DFT results

compound; space group; system; theory; result
Sc₄TeSe₅; C2, No. 5; +1.2% [100] uniaxial strain; r2SCAN; "harmonic mean of the directional hole effective masses 0.397 m0; E_strain 0.800 meV per atom; longitudinal stress in uniaxial tension (+) or compression (−) 0.887 GPa"
Co₅Cr₂Mn; Cmmm, No. 65; -; SOGGA; density of states within about 0.2 eV of the Fermi energy 1.137 states/eV per atom
Mn₂MgC; R3m, No. 160; -; HISS; theoretical VBM–CBM gap 0.00 eV
InAl3Sb3As; P3m1; +1% biaxial strain in the (11-20) plane; CAM-B3LYP; cell volume per atom 29.2 A^3/atom